First-principles data

[harmonic transition-state theory on r²SCAN+rVV10//rev-vdW-DF2] elementary step RuHCl3* + * → RuCl3* + H* on RuAl(100) with Al termination (remark: the same calculation in rev-vdW-DF2 missed its lab check on barriers; a bond is so stretched that an adsorbate may be little more than its pieces): log10 of the reverse reaction rate per site in s⁻¹ at unit coverages and 300 °C = 10.4
[harmonic transition-state theory on rev-vdW-DF2] the reaction Al(CH3CH(CH2)CH3)3Br* + TiBr3* → Al(CH3CH(CH2)CH3)2Br* + Ti(CH3CH(CH2)CH3)Br3* on Al-terminated Al3Ti(110) (remark: this method missed its lab check on barriers): log10 of the reverse reaction rate per site in s⁻¹ at unit coverages and 300 °C = 3.8
[harmonic transition-state theory on RPBE//rev-vdW-DF2] the reaction C2H4* → CH2CH* + H* on Rh(111) precovered with 6.0 CH3C per nm², 1.01 nm² cell: log10 of the reverse reaction rate per site in s⁻¹ at unit coverages and 300 °C = 6.7
[harmonic transition-state theory on RPBE//rev-vdW-DF2] bond scission in SiBr4* yielding SiBr3* + Br* on Si-terminated TiSi(210) (axes chosen so that b < c < a) (remark: the saddle is mainly another motion than the bond's breaking): log10 of the reverse reaction rate per site in s⁻¹ at unit coverages and 300 °C = -4.0, reactive sticking coefficient at 300 °C (log10) = -8.5
[harmonic transition-state theory on r²SCAN+rVV10//rev-vdW-DF2] scission of AlI3* into AlI2* and I* on γ-TiAl(110) terminated by Al (remark: the same calculation in rev-vdW-DF2 missed its lab check on barriers; it probably has a faster way to split; no saddle was found on the path; the slab's lower magnetic state isn't used; a reactant or product has no intact minimum): log10 of the reverse reaction rate per site in s⁻¹ at unit coverages and 300 °C = 12.5
[harmonic transition-state theory on rev-vdW-DF2] the reaction Al(C2H5)3* + CuCl* → Al(C2H5)3Cl* + Cu* on Al-terminated θ-CuAl2(001) (remark: this method missed its lab check on barriers; the surface itself rearranges; further bonds break past the saddle): log10 of the reverse reaction rate per site in s⁻¹ at unit coverages and 300 °C = 8.3
[harmonic transition-state theory on r²SCAN+rVV10//rev-vdW-DF2] conversion of adsorbed Ru(C2H5)Cl(CO)3 and adsorbed hydrogen into adsorbed RuCl(CO)3 and adsorbed C2H6 on Ru(0001) (remark: the same calculation in rev-vdW-DF2 missed its lab check on barriers): log10 of the reverse reaction rate per site in s⁻¹ at unit coverages and 300 °C = -2.1
[harmonic transition-state theory on optB88-vdW//rev-vdW-DF2] elementary step CH3C(CH2)NC* → CH2C(CH2)NC* + H* at the Ni/Si-terminated (111) surface of NiSi (remark: the same calculation in rev-vdW-DF2 missed its lab check on barriers; the barrier may be far too high, as the path may not begin at the reactant's lowest pose): log10 of the reverse reaction rate per site in s⁻¹ at unit coverages and 300 °C = 2.9
[harmonic transition-state theory on rev-vdW-DF2] Si2H6* + Cl* → SiH3SiH2* + HCl* on the Si-terminated (10-11) surface of hexagonal MoSi2 (remark: this method missed its lab check on barriers; a bond is so stretched that an adsorbate may be little more than its pieces): log10 of the reverse reaction rate per site in s⁻¹ at unit coverages and 300 °C = 1.6
[harmonic transition-state theory on RPBE//rev-vdW-DF2] surface reaction CCCCC_ads → CCCC_ads + C_ads at the Co/Si-terminated (100) surface of CoSi (remark: the surface itself rearranges; the saddle has no imaginary mode on a rigid slab; the barrier may be too low, as DFT didn't follow the whole path): log10 of the reverse reaction rate per site in s⁻¹ at unit coverages and 300 °C = 5.6
[harmonic transition-state theory on r²SCAN+rVV10//rev-vdW-DF2] elementary step CO2* + * → CO* + O* on Al3Ta(110) with Al termination (remark: the same calculation in rev-vdW-DF2 missed its lab check on barriers; the saddle has no imaginary mode on a rigid slab; a lower minimum than the products' lies just after the saddle): log10 of the reverse reaction rate per site in s⁻¹ at unit coverages and 300 °C = 3.7
[harmonic transition-state theory on RPBE//rev-vdW-DF2] Mo(NH)Br* → Mo(NH)* + Br* on the Mo/N-terminated β-Mo2N(001) surface (remark: the program warned about an electronic state; the saddle has no imaginary mode on a rigid slab): log10 of the reverse reaction rate per site in s⁻¹ at unit coverages and 300 °C = 11.8